r²SCAN gives NaVF4 [P21/c] a volume of 12.7 Å³ per atom.